## ruthenium metal (Ru) (space group P6<sub>3</sub>/mmc), ordered substitutional alloy with Nb occupying 1/16 of the Ru sites, P-6m2 Ru<sub>15</sub>Nb cell, zero net charge, [0001] tensile loading, transverse and shear stresses relaxed
r2SCAN results
energy relative to the unstrained structure at 11.1% tensile strain: 224.0 meV atom⁻¹
energy relative to the unstrained structure at 12.5% tensile strain: 268.5 meV atom⁻¹
energy relative to the unstrained structure at 15% tensile strain: 345.0 meV atom⁻¹

## amorphous In-Ga-Zn-O (In:Ga:Zn = 3:1:1), Zn atom (neighbours O at 1.89, 1.95 and 1.99 Å; H at 1.76 Å; nearest metal Zn at 2.77 Å; 1.76 Å from the defect) at an O vacancy with one H 3.6 Å away (charge -1; as H on metal; the missing O was bonded to 2 In and 1 Zn; the metals nearest to the vacant site are In at 1.6 Å, In at 2.1 Å, In at 2.2 Å, Zn at 2.6 Å and Zn at 3.1 Å)
r2SCAN results
remark: such values missed their lab check; a learned potential made the glass; it may ionize in a larger cell; metals trap two of the electrons, and in HSE06 such forms are almost never as stable as charge +1
nuclear quadrupole coupling constant C_Q of ⁶⁷Zn: -24.2 MHz
EFG tensor asymmetry: 0.85

## barium tin oxide (BaSnO<sub>3</sub>) (space group Pm-3m), (100) surface plane, cubic perovskite structure, 16.5 Å slab, relaxed in the 1×1 cell, cut between atomic planes 2.07 Å apart, with Ba and O outermost on one side and Sn and O on the other, on the side cut with Ba and O outermost, for the outermost O atom
r2SCAN results
remark: may depend on the slab's thickness
outward displacement from the ideal bulk position: -0.02 angstrom
in-plane displacement from the bulk position: 0.00 angstrom
Bader charge: -1.41 e
closest O-Sn contact: 2.037 angstrom

## 4H-carborundum, complex of P at the Si position and Mg at the Si position (PSi–MgSi), 4H polytype, charge +1, spin 1, on the quasi-cubic site of Si and the quasi-cubic site of Si, about C1 symmetry, nucleus: P with 4 C at 1.75 to 1.83 Å, part of the defect, 3.79 Å from the atom with the most spin
r2SCAN on HSE06 geometries results
Voronoi atomic spin population ρ: 0.001 electrons

## gallium(III) arsenide (GaAs) (space group F-43m), ordered substitutional alloy with B occupying 1/8 of the Ga sites, F-43m Ga<sub>7</sub>BAs<sub>8</sub> cell, zero net charge, [111] tensile loading, transverse and shear stresses relaxed
RPBE results
remark: not checked against measurements; the structure may change to another form before the highest stress; the functionals may not fail in the same way; earlier instabilities weren't tested
engineering tensile strain at peak stress: 17.3 %
ideal tensile strength change (σ<sub>alloy</sub> − σ<sub>host</sub>)/σ<sub>host</sub>: -16.7 %

## WSe<sub>2</sub> (monolayer), one impact of a neutral 25 eV Xe atom, 0° incidence, targeted 0.1 Å from the highest W, straight-line path 1.84 Å from one top-layer Se atom and 1.87 Å from another, 0 K slab, z positive into the surface from the host's highest atom
r2SCAN molecular dynamics results
remark: one trajectory, not a mean
E<sub>kin</sub>,proj(t = 77.9 fs): 0.25 eV
E<sub>kin</sub>,proj(t = 119.1 fs): 0.81 eV
E<sub>kin</sub>,proj(t = 161.1 fs): 1.60 eV
E<sub>kin</sub>,proj(t = 196.7 fs): 3.29 eV
E<sub>kin</sub>,proj(t = 250.8 fs): 3.98 eV
E<sub>kin</sub>,proj(t = 276.9 fs): 3.98 eV

## amorphous ternary oxide containing gallium and zinc in a mole ratio of 5 to 1, Ga atom (with a share of the trapped electrons; neighbours O at 1.87, 1.98 and 2.02 Å; nearest metal Ga at 2.55 Å; 1.49 Å from the defect) at an O vacancy (charge 0; the missing O was bonded to 3 Ga; nearest metals Ga at 1.5 Å, Ga at 1.7 Å, Ga at 2.9 Å, Ga at 3.0 Å and Zn at 3.5 Å)
LAK ΔSCF on r2SCAN geometries results
remark: not checked against measurements; a learned potential made the glass
Ga 2p XPS binding energy shift vs. the mean over Ga atoms in the defect-free film: -0.25 eV

## all-amorphous Al<sub>2</sub>O<sub>3</sub>-on-In<sub>3</sub>GaZn<sub>2</sub>O<sub>8</sub> stack, Al atom (bonded to 5 O at 1.85 to 1.91 Å; 2.4 Å from the defect's centre; 0.7 Å into the amorphous Al2O3 from the interface) at an O vacancy (charge +2; 0.4 Å into the amorphous Al2O3 from the interface) in a stack
r2SCAN ΔSCF on HSE06 geometries results
remark: atoms' shifts narrowly missed their lab check; one small model of the interface; includes a wider rearrangement of the stack; the frozen core made Al's shifts 12% off in test molecules
E<sub>B</sub> − ⟨E<sub>B</sub>⟩ for Al 2p (average taken inside the amorphous Al<sub>2</sub>O<sub>3</sub> without the defect): 0.92 eV

## amorphous ternary oxide containing indium and zinc in a mole ratio of 1 to 2, O atom (bonded to 2 In and 2 Zn; 3.72 Å from the defect) at an O vacancy holding one H (charge -1; as H on metal; the missing O was bonded to 4 Zn; nearest metals Zn at 1.6 Å, Zn at 1.6 Å, Zn at 1.8 Å, Zn at 2.1 Å and Zn at 3.3 Å)
r2SCAN results
remark: not checked against measurements; a learned potential made the glass; it may ionize in a larger cell; metals trap two of the electrons, and in HSE06 such forms are almost never as stable as charge +1; without the cell's charged background, about 0.2 eV higher per unit of positive charge; with the core hole its sign may differ
initial-state O 1s core-level shift (CLS) from the mean O binding energy in the defect-free film: -0.08 eV
change in the atom's initial-state O 1s binding energy on introducing the defect: -0.02 eV

## Cu(111)/double-layer graphene coincidence interface containing Pd, one solute atom in 0.66 nm², cells matched 12:13 at the surfaces, in-plane twist 16.1°, graphene strains -1.5% and -1.5%
RPBE+D4 results
remark: the same calculation in r2SCAN missed its lab check; an idealized interface, with no sites tried inside the graphene
Rice-Wang strengthening potency per solute atom for solute remaining on graphene after fracture (negative for an embrittler): 3.22 eV

## a-InGaZnO<sub>4</sub>, reaction Ga-O + HCl → Ga-Cl + H-O of one molecule with one Ga-O bond, at one 1.87 Å bond of the attacked GaO5 unit, selected for low transition-state energy, the leaving O bound to 2 Ga and 1 Zn at 115° and 123° from the bond
r2SCAN+rVV10 results
remark: this method missed its lab check on reaction energies; a learned potential made the glass; other bonds change too; the search is unsure in glasses with a metal; the molecule falls apart with no barrier; the attacked bond doesn't fully break; includes a lasting rearrangement of the glass
ΔG<sub>rxn</sub> (25 °C, each gas at 1 bar): 0.04 eV
ΔG<sub>rxn</sub> (400 °C, each gas at 1 bar): 0.64 eV
ΔG<sub>rxn</sub> (900 °C, each gas at 1 bar): 1.43 eV

## hydroxylated α-Al2O3(0001), with 15.3 bridging OH per nm², C atom (bonded to 3 H and Al; C-Al 1.98 Å; one of 2 alike) of intact adsorbed Al2Me6, coverage 0.73 per nm²
r2SCAN ΔSCF on r2SCAN+rVV10 geometries results
remark: its lab check passed, but had no case like this; partly dissociated, with a bond stretched by over 18%
C 1s BE (vs. E<sub>vac</sub> of the adsorbate-free surface, one-point calibration to experiment): 287.66 eV

## reaction [TaO(C<sub>3</sub>H<sub>2</sub>O<sub>4</sub>)(OH)<sub>2</sub>(H<sub>2</sub>O)]⁻ + C<sub>3</sub>H<sub>4</sub>O<sub>4</sub> ⇌ [Ta(C<sub>3</sub>H<sub>2</sub>O<sub>4</sub>)(C<sub>3</sub>H<sub>3</sub>O<sub>4</sub>)(OH)<sub>3</sub>]⁻ + H<sub>2</sub>O in aqueous solution, ligand, in any protonation state: malonate
LC-ωPBE-D3(BJ)/SMD//B3LYP-D4 with no outer waters results
remark: not checked against measurements, and ωB97M-V/SMD's mean absolute error on binding constants is 9.3 log units
log K at 25 °C: 4.7

## pseudomorphic Al on clean cubic TaN(100), 1-monolayer film
r2SCAN+rVV10 results
remark: depends on the slab's thickness, as the crystal is unstable; includes a change of the substrate itself; a soft, vacancy-free slab, unlike the real crystal
electron work function: 3.25 eV
Bader atomic charge averaged over the first layer: 0.50 e

## zinc-blende aluminium antimonide, Hf at the Al position (HfAl), +1 charge state, 1 × 10²⁰ defects per cm³, excluding phonon scattering by free carriers
PBEsol (partly with r2SCAN force constants) + T-matrix and Boltzmann transport results
remark: the same calculation in r2SCAN missed its lab check on dopants that give free carriers; the defect's scattering is probably a little low
⟨τ<sub>ph</sub>-def⁻¹⟩ at 0.5 THz (IFC perturbation only): 0.25 ns⁻¹
⟨τ<sub>ph</sub>-def⁻¹⟩ at 1 THz (IFC perturbation only): 6.9 ns⁻¹
⟨τ<sub>ph</sub>-def⁻¹⟩ at 1.5 THz (IFC perturbation only): 98 ns⁻¹
⟨τ<sub>ph</sub>-def⁻¹⟩ at 2 THz (IFC perturbation only): 60 ns⁻¹
⟨τ<sub>ph</sub>-def⁻¹⟩ at 3 THz (IFC perturbation only): 14 ns⁻¹

## CF<sub>2</sub>C(O)CC(CF<sub>2</sub>)O* → CF<sub>2</sub>C(O)CC(CF)O* + F* step on a η2-CuAl(001) slab with Al/Cu termination, Miller indices referred to axes b < c < a
RPBE//rev-vdW-DF2 results
remark: not checked against measurements
reaction energy for separately adsorbed reactants and products: -1.48 eV

## unsupported 8-cation-layer (011) slab cleaved from ferroelectric o-ZrO<sub>2</sub> (Pca21), polar axis c, with 1 × (O added as a peroxide) on each face per 38 Å² cell, faces named by its polarization as cut
r2SCAN+rVV10 results
remark: not checked against measurements; the film left that phase as it relaxed, and what it became depends on the search; the bare film is only metastable
energy to add oxygen from O<sub>2</sub> to the adsorbate-free film as peroxide, per added atom (negative if downhill): -0.793 eV

## SiH2(NEt2)2 adsorbed on Ge(100)-(2×1), with one OH and one H on each dimer, and every OH on the same side of the row, molecular adsorbate, areal density 0.39 nm⁻²
r2SCAN+rVV10 results
remark: at best metastable, as a reacted form is lower in r2SCAN+rVV10
Q<sub>Bader</sub>(adsorbate), net: 0.06 e
vacuum energy level shift on adsorption: -0.30 eV

## aqueous-phase hydrolysis of the Sn-O linkage by water in the Sn(OH)-OSnOH cluster representing SnO, hydrolysis in pure water, 3 additional explicit water molecules
PBE0-D3(BJ)/SMD//B3LYP-D4 results
remark: this method missed its lab check; the change with temperature is unreliable; rough, as its top isn't a saddle; the metal has fewer neighbors than in many solids, so may react far more easily than its film; the metal may hold too few waters; ωB97M-V's barriers on metals are below measured ones; forms with a further bridge, which can be much lower, were left out
log10(k<sub>Eyring</sub>/s⁻¹) per bond at 80 °C in pure water: 9.4
log10(k<sub>Eyring</sub>/s⁻¹) per bond at 160 °C in pure water: 10.2

## bare (111)-oriented platinum surface, F atom (bonded to Pt of the surface) of the adsorbed product of the step WF6 → WF5* + F*, at a coverage of 0.94/nm²
r2SCAN+rVV10 results
remark: the program warned about the relaxation's electronic state; the product may have lower forms
bond length between adsorbate F and surface Pt: 1.94 angstrom
perpendicular height above the outermost heavy atom of the adsorbate-free substrate: 2.0 angstrom

## h-boron nitride, complex of a N-on-B antisite defect and Al at the B position (NB–AlB), at the measured lattice, charge 0, atom: N with 3 N at 1.42 to 1.50 Å, part of the defect
r2SCAN ΔSCF results
remark: such values missed their lab check
N 1s binding energy shift with respect to the pristine bulk: 3.30 eV
initial-state N 1s binding-energy shift with respect to the pristine crystal: 3.57 eV
final-state contribution to the N 1s core-level shift relative to the perfect crystal: -0.27 eV

## breaking of the Ti-O bond in a cluster model of TiO<sub>2</sub>, TiF<sub>3</sub>-OTi(OH)<sub>3</sub>, on reaction with OH⁻ in the aqueous phase, hydrolysis reaction, 3 additional explicit waters, etchant concentration 1 mol/L
ωB97M-V/SMD//B3LYP-D4 results
remark: this method missed its lab check; rough, as its top isn't a saddle; the metal has fewer neighbors than in many solids, so may react far more easily than its film; the metal may hold too few waters; ωB97M-V's barriers on metals are below measured ones; forms with a further bridge, which can be much lower, were left out
ΔG‡(25 °C, largest rise from reactants or any earlier minimum): 28.0 kJ mol⁻¹
log10 of the per-bond transition state theory rate in s⁻¹ at 25 °C in 1 M etchant: 7.9

## Ni(CH<sub>3</sub>N(CH<sub>3</sub>)CH<sub>2</sub>C(CH<sub>3</sub>)O) adspecies on the Al-terminated (10-11) surface of Ni<sub>2</sub>Al<sub>3</sub>
rev-vdW-DF2 results
remark: this method missed its lab check
formation energy relative to Ni(s), CH<sub>4</sub>(g), H<sub>2</sub>O(g), NH<sub>3</sub>(g) and H<sub>2</sub>(g): 2.48 eV

## reaction Ni(acac)2(g) + SiH3CH3(g) → NiSi(s) + 2 Hacac(g) + 1/5 CH2CCHCCH(g) + 8/5 H2(g), Hacac: acetylacetone (enol), acac: acetylacetonate
RPBE//rev-vdW-DF2 results
remark: this method missed its lab check, putting depositions too far uphill
ZPE-uncorrected reaction energy (electronic energies only): 0.05 eV
free energy of reaction, ΔG<sub>r</sub>, at 200 °C and a partial pressure of 1 bar for each gas: -1.29 eV
free energy of reaction, ΔG<sub>r</sub>, at 300 °C and a partial pressure of 1 bar for each gas: -1.54 eV
free energy of reaction, ΔG<sub>r</sub>, at 400 °C and a partial pressure of 1 bar for each gas: -1.78 eV

## Nb (space group Im-3m), free-standing 1.17 nm thick (110) film, 5 atomic layers, with 6.4 F atoms/nm² adsorbed in an ordered layer on the top face
RPBE on rescaled r2SCAN geometries results
remark: this method missed its lab check on elements' work functions
work function Φ averaged over both faces: 4.36 eV

## monoclinic gallia, complex of Ge at the Ga position and C at the O position (GeGa–CO), ground-state configuration in each charge state
HSE06 results
remark: not checked against measurements
minimum eigenvalue of the elastic dipole tensor P(q = -1), electron chemical potential at the VBM (positive for a defect that expands the host): 7.2 eV
P<sub>2</sub> (principal elastic dipole components ordered P<sub>1</sub> ≤ P<sub>2</sub> ≤ P<sub>3</sub>, positive = expansive), q = -1, E<sub>F</sub> = E<sub>VBM</sub>: 7.8 eV
largest elastic dipole eigenvalue at charge -1, Fermi energy at the valence-band maximum (positive if the lattice expands): 10.8 eV

## water-induced splitting of the B(OH)<sub>2</sub>-OSi(OH)<sub>3</sub> cluster (borosilicate glass model) at its B-O linkage in aqueous medium, no additional explicit waters, 1 M etchant, direct pathway without adduct formation
B3LYP-D4/C-PCM results
remark: this method missed its lab check
free energy difference at 25 °C between the two points that fix the ωB97M-V barrier (upper minus lower): 136.6 kJ mol⁻¹

## a-TeO<sub>2</sub>, reaction Te-O + NH3 → Te-NH2 + H-O of one molecule with one Te-O bond, at one 1.84 Å bond picked for a low transition state, with the attacked Te bonded to 4 O, and the leaving O to 1 Te
r2SCAN on r2SCAN+rVV10 geometries results
remark: barely checked against measurements; a learned potential made the glass; probably about 0.2 eV too low, to judge by coupled cluster on molecules; the attacked bond doesn't fully break
E(TS) − E(free molecule) − E(empty glass): 1.24 eV
reaction barrier measured from the molecule's most stable state beside the bond: 0.83 eV

## gas-phase proton-transfer reaction BBr(OH)<sub>2</sub> + H<sub>2</sub>O → B(OH)<sub>3</sub> + HBr
ωB97X-D3(BJ) results
newly formed B–O bond distance in product 1: 1.37 angstrom
Mayer bond order (MBO) of the newly formed B–O bond in the first product: 1.41
Hirshfeld partial charge on the B atom of the first product: 0.31 e
r(H–Br) for the bond formed in the second product: 1.42 angstrom
MBO of the newly formed H–Br bond in product 2: 0.99

## gaseous Mo(OH)Cl4F
ωB97X-D3(BJ) results
net dipole moment: 2.82 D

## cyclo[C(CH<sub>2</sub>CH<sub>3</sub>)(O)CHCHCHCH]* → cyclo[C(CH<sub>2</sub>CH<sub>3</sub>)(O)CHCCHCH]* + H* on Ir(100)
rev-vdW-DF2 results
transition-state C–H bond length for the bond being broken: 1.60 angstrom
absolute value of the transition-state imaginary frequency, frozen slab: 911 cm^-1
q<sub>Bader</sub>(ads) at the TS: -0.69 e
ZPE correction to the forward barrier: -0.20 eV

## rhombohedral lanthanum aluminum oxide, Ti at the La position (TiLa)
HSE06 results
remark: this method missed its lab check on levels
ZPL of the conduction-band-to-defect transition (initial charge state +1): 3.00 eV
relaxation energy for electron capture in charge state +1: 1.32 eV
average phonon energy for electron capture in charge state +1: 73 meV
Huang–Rhys factor (lower bound) for electron capture in the +1 charge state: 18.1
classical activation energy for non-radiative electron capture by a centre of charge +1: 0.54 eV
PL peak position for radiative electron capture by the +1 charge state: 1.68 eV